Computed values

Sr5Ag in P4/mmm
functional: vdW-DF-cx
density of states N(E) averaged over approximately EF ± 0.2 eV: 1.085 states/eV per atom